Calculated properties

DFT-PBEsol run on YCoGa5 [P4/mmm], Ca_Y, 1 in 4 (remark: doubtful: it includes the strain energy of another functional's geometry) finished: substitutional energy = 0.9 eV